DFT results

formula & space group & method & cell length a [Å] & unit-cell edge length c [Å] & ρ$_{calc}$ [g/cm^3] & average nearest-neighbour interatomic distance [Å] & smallest first-neighbour distance of germanium [Å] & maximum first-shell bond length around germanium [Å] \\
\hline
Ba2Ag4CuGe3 & P-4m2 & DFT (r2SCAN) & 4.624 & 10.61 & 7.231 & 2.822 & 2.626 & 2.691 \\